Simulation summary

Calculations on Pd_{Au} (site 3 of 3) in NiAu3 in I4/mmm (3.33% Pd-doped) with r²SCAN+rVV10 (remark: doubtful) yield a density of states within about 0.4 eV of the Fermi level of 0.783 states/eV per atom.
Calculations on In substituting for Zn in La4Ag3Zn in P4/mmm (1 in 4) with r²SCAN+SOC (remark: doubtful: it includes the strain energy of another functional's geometry) yield a substitution energy of -0.6 eV.
With PET-OMat-S (machine-learned potential), we obtain for a (11-20)-oriented surface of Cd4ZnSe5 in R3m (6.3 Å thick film) a surface energy of 0.3 J/m².
Calculations on a neutral Si-on-Zn antisite (site 3 of 3) in Sr2Zn4GeSi3 in P-4m2 (30-atom cell) with r2SCAN meta-GGA yield a mean outward shift of the defect site's first shell of neighbours of -0.017 Å and a largest shift of a host atom of 0.104 Å.
Calculations on a (100)-oriented surface of Nb2In5 in P4/mbm (5.0 Å thick film) with rev-vdW-DF2 yield a calculated band gap of 0.0 eV.
Calculations on a (110)-oriented surface of Au2Al in Fm-3m (4.2 Å thick film) with HSE06 hybrid DFT (remark: doubtful: it includes the strain energy of another functional's geometry) yield a surface energy of 0.8 J/m².
With SG4, we obtain for a (100)-oriented surface of Sc2Zn2Al in P4/mbm (10.1 Å thick film) a work function of 3.3 eV.
Calculations on the (100) surface of TiTaCu in P4/nmm (4.8 Å film) with DFT (PBEsol) yield a work function of 3.7 eV.
Calculations on Pt2Te3 in R-3m with HSE06 hybrid DFT yield a density of states within about 0.4 eV of the Fermi level of 0.228 states/eV per atom.
Calculations on a (010)-oriented surface of FeF2 in Pbcn (11.5 Å thick film) with DFT (PBEsol) (remark: not the ground state) yield a work function of 4.9 eV.
With r2SCAN meta-GGA, we obtain for Ge_{Si} (site 4 of 4) in Co5Ni3Si4 in Pm (site fraction 1/8) a density of states within about 0.4 eV of the Fermi level of 0.777 states/eV per atom.
Calculations on Pt_{Ni} in Ni2In3 in P-3m1 (site fraction 1/12) with HSE06 hybrid DFT (remark: doubtful: it includes the strain energy of another functional's geometry) yield a substitution energy of -0.9 eV.
Calculations on Te_{Cd}[0] in Pb2CdSTe2 in P-3m1 (24-atom host supercell) with HSE06 hybrid DFT yield a calculated widest gap near the Fermi level of 0.338 eV and a calculated gap between filled and empty levels of 0.000 eV.
With r²SCAN+rVV10, we obtain for Cr_{Pt} in Sr3CuPtO6 in C2/c (site fraction 1/4) (remark: not the ground state; doubtful: it includes the strain energy of another functional's geometry) a substitution energy of -4.1 eV.
Calculations on the (10-10) surface of Cs3ClBr2 in P-3m1 (4.3 Å film) with DFT (PBEsol) yield a surface energy of 0.2 J/m².
With r2SCAN meta-GGA, we obtain for Va_{Bi}[0] in Ba4BiP in P4/mmm (24-atom host supercell) a density of states within about 0.4 eV of the Fermi level of 0.749 states/eV per atom.